DFT results

- AsPdY in P6$_3$mc, no. 186: r²SCAN Y 4d partial density of states at the Fermi level per eV per Y atom 0.25, Pd 4d partial density of states at the Fermi level per eV per Pd atom 0.034, As 4s partial density of states at the Fermi level per eV per As atom 0.006, As 4p partial density of states at the Fermi level per eV per As atom 0.027
- BaPdTlPb in Cmc21: r²SCAN absolute value of the nuclear quadrupole coupling constant of palladium 91.4 MHz, highest Pd NQR frequency 27.0 MHz, Tl-site V$_{zz}$ 12.7 ×10²¹ V/m², Tl quadrupolar asymmetry parameter η$_Q$ 0.05, Pb-site V$_{zz}$ 17.6 ×10²¹ V/m², Pb quadrupolar asymmetry parameter η$_Q$ 0.00